Task: estimate the DD-PBE0 on HSE06 geometries result for the N_O-Ge_Ga complex in β-Ga2O3 (charge +1, spin 1/2, on the Ga site with 4 O at a mean 1.84 Å and the O site with 3 Ga at a mean 1.87 Å, about C1 symmetry, nucleus: Ga with 3 O at 1.83 to 1.86 Å and 1 N at 1.91 Å, 1.91 Å from the atom with the most spin) (remark: the isotropic part lacks core polarization).
Answer: isotropic ⁶⁹Ga hyperfine coupling a -103 MHz and axial ⁶⁹Ga hyperfine coupling b (A∥ = a + 2b) 2.26 MHz

Q: What does DD-PBE0 on HSE06 geometries give for the Ca_Ga-Al_Ga complex in GaN (charge 0, spin 1/2, about C1 symmetry, nucleus: Ga with 4 N at 1.92 to 1.96 Å, 1.96 Å from the atom with the most spin) (remark: the isotropic part lacks core polarization)?
A: The isotropic ⁶⁹Ga hyperfine coupling a is -93.0 MHz and the axial ⁶⁹Ga hyperfine coupling b (A∥ = a + 2b) is 1.79 MHz.

Task: estimate the r2SCAN on HSE06 geometries result for the S_P-N_P complex in GaP (charge 0, spin 1/2, about Cs symmetry, nucleus: Ga with 1 N at 2.05 Å, 2 P at 2.43 to 2.44 Å and 1 S at 2.59 Å, with the most spin) (remark: this charge is never the stable one; the isotropic part lacks core polarization; in a test radical the isotropic part was over 25% off the all-electron value).
Answer: isotropic ⁶⁹Ga hyperfine coupling a 2067 MHz and axial ⁶⁹Ga hyperfine coupling b (A∥ = a + 2b) 17.1 MHz

Q: What does PBEsol on HSE06 geometries give for the Li_Zn-Al_Zn complex in monoclinic InGaZnO4 (space group No. 10) (Ga and Zn ordered in rows, charge +1, spin 1/2, about C1 symmetry, nucleus: Ga with 5 O at 1.87 to 2.12 Å, 1.92 Å from the atom with the most spin) (remark: the isotropic part lacks core polarization)?
A: The isotropic ⁶⁹Ga hyperfine coupling a is -68.0 MHz and the axial ⁶⁹Ga hyperfine coupling b (A∥ = a + 2b) is -0.96 MHz.

Task: estimate the PBEsol on HSE06 geometries result for Ir_Ga in GaAs (charge 0, spin 1, about Cs symmetry, nucleus: Ga with 4 As at 2.45 Å, 4.05 Å from the atom with the most spin, mean of 2 alike) (remark: the ground state is unsure; the isotropic part lacks core polarization).
Answer: isotropic ⁶⁹Ga hyperfine coupling a 50.3 MHz and axial ⁶⁹Ga hyperfine coupling b (A∥ = a + 2b) 3.10 MHz